We ran r2SCAN+rVV10 on rev-vdW-DF2 geometries on an ordered monolayer of the alcohol C4H10O (R-OH → RO* + H*, R = butyl, H* on a surface anion) on bare (10-10)-oriented AlN surface (remark: not checked against measurements; a small difference, which magnifies errors) and found that its reaction energy per added molecule (on going from 2.59 to 3.24 per nm², negative if favourable) is -4.4 eV and its reaction energy per added molecule (on going from 3.24 to 4.32 per nm², negative if favourable) is -2.9 eV.
We ran BEEF-vdW on rev-vdW-DF2 geometries on an ordered monolayer of the carboxylic acid C12H24O2 (R-COOH → RCOO* + ½ H2, R = undecyl) on clean Ta(110) (remark: not checked against measurements; a small difference, which magnifies errors; at one density or more, a carboxylate has bent over, and binds through its carbon too) and found that its reaction energy per added molecule (on going from 3.72 to 4.35 per nm², negative if favourable) is -2.8 eV and its reaction energy per added molecule (on going from 4.35 to 5.21 per nm², negative if favourable) is -1.7 eV.
We ran rev-vdW-DF2 on an ordered monolayer of the phosphonic acid C7H9O3P (R-PO(OH)2 → RPO3H* + H*, R = benzyl, H* on a surface anion) on pristine α-Al2O3(0001) (remark: not checked against measurements; a small difference, which magnifies errors; at one density or more, protons moved, so the layer isn't quite the equation's product; at one density or more, the molecules pull a cation off the surface, and may etch it; at one density or more, includes a rearrangement of the surface) and found that its reaction energy per added molecule (on going from 3.41 to 5.11 per nm², negative if favourable) is -2.2 eV.
When an ordered monolayer of the thiol C7H8S (R-SH → RS* + H*, R = benzyl, H* on a surface anion) on bare rutile TiO2(110) is calculated with r2SCAN+rVV10 on rev-vdW-DF2 geometries (remark: not checked against measurements; sensitive to the slab's thickness; a small difference, which magnifies errors; at one density or more, not every molecule is bonded to the surface; at one density or more, protons moved, so the layer isn't quite the equation's product), the reaction energy per added molecule (on going from 3.49 to 5.23 per nm², negative if favourable) is -0.4 eV.
When an ordered monolayer of the phosphonic acid C11H23O3P (R-PO(OH)2 → RPO3H* + ½ H2, R = undec-10-enyl) on bare Ag(111) is calculated with BEEF-vdW on rev-vdW-DF2 geometries (remark: not checked against measurements; a small difference, which magnifies errors), the reaction energy per added molecule (on going from 3.47 to 3.97 per nm², negative if favourable) is -1.7 eV and the reaction energy per added molecule (on going from 3.97 to 4.63 per nm², negative if favourable) is 0.0 eV.
When an ordered monolayer of the carboxylic acid C19H38O2 (R-COOH → RCOO* + ½ H2, R = octadecyl) on bare WC(0001), ending in W is calculated with BEEF-vdW on rev-vdW-DF2 geometries (remark: not checked against measurements; a small difference, which magnifies errors; at one density or more, a carboxylate has bent over, and binds through its carbon too), the reaction energy per added molecule (on going from 3.90 to 4.55 per nm², negative if favourable) is -0.8 eV and the reaction energy per added molecule (on going from 4.55 to 5.47 per nm², negative if favourable) is -1.8 eV.
We ran r2SCAN+rVV10 on rev-vdW-DF2 geometries on an ordered monolayer of the alcohol C12H26O (R-OH → RO* + H*, R = dodecyl, H* on a surface anion) on bare (110)-oriented RuO2 surface (remark: not checked against measurements; r2SCAN+rVV10's magnetism here may be an artefact; a small difference, which magnifies errors; at one density or more, without spin, though the layer may be magnetic) and found that its reaction energy per added molecule (on going from 2.55 to 3.40 per nm², negative if favourable) is -2.2 eV.
When an ordered monolayer of the alcohol C10H5F17O (R-OH → RO* + H*, R = 1H,1H,2H,2H-perfluorodecyl, H* on a surface anion) on bare tetragonal SrTiO3(001), SrO-ended is calculated with optB88-vdW on rev-vdW-DF2 geometries (remark: not checked against measurements; a small difference, which magnifies errors), the reaction energy per added molecule (on going from 1.65 to 2.20 per nm², negative if favourable) is -2.2 eV and the reaction energy per added molecule (on going from 2.20 to 3.30 per nm², negative if favourable) is -2.3 eV.